Computed values

* Mg1 Pd9 Zn2 (P4/mmm, No. 123): r2SCAN meta-GGA DOS at the Fermi level 0.95 per eV per atom
* Cu6 Nb1 O8 (F222, No. 22): r2SCAN+U DOS at the Fermi level 0.049 per eV per atom
* Al6 Cu6 Zr1 (Immm, No. 71): r2SCAN meta-GGA DOS at the Fermi level 0.33 per eV per atom
* Ca3InSn2 (P4/mmm): r2SCAN meta-GGA DOS at the Fermi level 0.39 per eV per atom
* Ba1 Ge1 Mg2 Zn1 (I4mm, No. 107): r2SCAN meta-GGA DOS at the Fermi level 0.37 per eV per atom
* β-TiCu4: r2SCAN meta-GGA DOS at the Fermi level 0.46 per eV per atom
* As4 Hg1 In4 Se1 (R3m, No. 160): r2SCAN+rVV10 DOS at the Fermi level 0.001 per eV per atom
* Zr4CuC2N (R-3m): r2SCAN meta-GGA DOS at the Fermi level 0.50 per eV per atom
* Au1 Cu1 Se2 Te2 (P2/c, No. 13): r2SCAN meta-GGA DOS at the Fermi level 0.032 per eV per atom
* Cu2 Ge4 Sc3 (C2/m, No. 12): r2SCAN meta-GGA DOS at the Fermi level 0.28 per eV per atom
* MgCrIr2 (P4/mmm): r2SCAN meta-GGA DOS at the Fermi level 0.26 per eV per atom
* Ir5 La12 Pt2 (C2/m, No. 12): r2SCAN meta-GGA DOS at the Fermi level 0.78 per eV per atom
* Sc3 Te4 (R3m, No. 160): r2SCAN+rVV10 DOS at the Fermi level 0.34 per eV per atom
* Ni1 Sc1 Zn2 (Cmcm, No. 63): r2SCAN meta-GGA DOS at the Fermi level 0.53 per eV per atom
* Ca3Ga2 (Immm): r2SCAN meta-GGA DOS at the Fermi level 0.43 per eV per atom
* La4NiIn (C2/c): r2SCAN meta-GGA DOS at the Fermi level 0.81 per eV per atom
* Ag2 F9 Fe1 Rb3 (P-3m1, No. 164): r2SCAN+U DOS at the Fermi level 0.18 per eV per atom
* Au2 Hg1 O1 Rb8 (P-1, No. 2): r2SCAN meta-GGA DOS at the Fermi level 0.35 per eV per atom
* Co1 Ga1 Zr1 (P-62m, No. 189): r2SCAN meta-GGA DOS at the Fermi level 0.60 per eV per atom
* Ni1 P1 Ti1 (P-62m, No. 189): r2SCAN meta-GGA DOS at the Fermi level 0.57 per eV per atom
* FeIr3Al4 (P4/mmm): r2SCAN meta-GGA DOS at the Fermi level 0.21 per eV per atom
* Au1 In1 Sc1 Zn1 (F-43m, No. 216): r2SCAN meta-GGA DOS at the Fermi level 0.28 per eV per atom
* Ba3Au8Ga3 (C2/m): r2SCAN meta-GGA DOS at the Fermi level 0.49 per eV per atom
* Cr2 Ru5 (C2/c, No. 15): r2SCAN meta-GGA DOS at the Fermi level 0.93 per eV per atom
* Ag1 Ca3 Ge3 (C2/m, No. 12): r2SCAN meta-GGA DOS at the Fermi level 0.21 per eV per atom
* Pd5 Si1 (C2/m, No. 12): r2SCAN meta-GGA DOS at the Fermi level 0.52 per eV per atom
* YNi2Zn2 (I4/mmm): r2SCAN meta-GGA DOS at the Fermi level 0.51 per eV per atom
* Eu5 Pb3 (I4/mcm, No. 140): r2SCAN meta-GGA DOS at the Fermi level 1.47 per eV per atom
* Ag1 La4 Zn3 (P4/mmm, No. 123): r2SCAN meta-GGA DOS at the Fermi level 0.91 per eV per atom
* Al1 Ba1 Ir1 Zn2 (P4/mmm, No. 123): r2SCAN meta-GGA DOS at the Fermi level 0.27 per eV per atom
* LaCu5Si3 (Cmcm): r2SCAN meta-GGA DOS at the Fermi level 0.37 per eV per atom
* DyP (Fm-3m): r2SCAN meta-GGA DOS at the Fermi level 0.081 per eV per atom